{"compound": "Ba3CaBi2O9", "space_group": "Immm, No. 71", "method": "r2SCAN meta-GGA", "r2SCAN E_g w/o SOC [eV]": 1.02}